Calculated properties

Compound; Case; Functional; Remark; Result
TiN(111)/Hf0.5Zr0.5O2/TiN(111) heterostructure with an orthorhombic Hf0.5Zr0.5O2 layer; "interstitial O (1.4 Å outside the electrode's outer plane that the polarization points towards; nearest its centre are O at 0.0 Å, Ti at 2.2 Å and Ti at 2.2 Å) in a stack"; PBEsol on r²SCAN geometries; "atoms' shifts narrowly missed their lab check; one small model of the interface; the stack's own moments are left out"; "defect-induced Ti 2p BE shift without final-state effects (mean of 2 atoms 2.2 Å from the defect center) 0.25 eV; defect-induced initial-state Zr 3d core-level shift for one atom 2.2 Å from the defect center 0.11 eV; defect-induced initial-state Ti 2p core-level shift for one atom 2.3 Å from the defect center 0.26 eV; defect-induced initial-state Zr 3d core-level shift for one atom 2.3 Å from the defect center 0.27 eV; average initial-state O 1s BE shift due to the defect for the 2 atoms in the lower-valued of 2 groups 3.0 Å from its center -0.08 eV; initial-state O 1s BE shift due to the defect for the atom with the higher of 2 distinct values 3.0 Å from its center -0.03 eV"
beta-PbF2 (111); ligand transfer F* + Si(CH3)4 → CH3* + SiF(CH3)3, which hands CH3 to a top Pb atom (originally bonded to 7 F), 1.35 nm² cell; r²SCAN+rVV10; not checked against measurements; "binding energy of the reactant on the surface before reaction (negative if bound) -0.43 eV; ΔEr between separated reactants and separated products, surface in its lowest-lying structure found 0.60 eV"
adsorbate-free Ru(0001); band of the symmetric Si-C stretch of CH3 bonded to Ru and Si (one mode per cell) at the reacting site after the step SiHMe3 → SiMe3* + H*, 1.0 nm² cell; r²SCAN+rVV10; "such values missed their lab check in r2SCAN+rVV10; the product may have lower forms"; "ν̃_harm 576 cm^-1; harmonic frequency with H replaced by D 538 cm^-1"
amorphous In-Ga-Zn-O (In:Ga:Zn = 3:1:1); O atom (bonded to 1 In, 1 Ga and 1 Zn at 1.92 to 2.06 Å), defect-free, quenched sample 7; r²SCAN; "such values missed their lab check; a learned potential made the glass"; "¹⁷O QCC (C_Q) 4.17 MHz; EFG asymmetry parameter η 0.50"